DFT results

Co15Cu7GePt5 (P-3m1, No. 164) by r2SCAN -> V/N 12 Å^3/atom
C2TaZr (R-3m, No. 166) by r2SCAN -> heat of formation -0.9 eV/atom